formula & theory & longest Ti-F bond length within the adsorbate [Å] \\
\hline
Ti(CH3C(CH2)CH3)F3 adsorbed on Al-terminated γ-TiAl(110) & rev-vdW-DF2 & 2.06 \\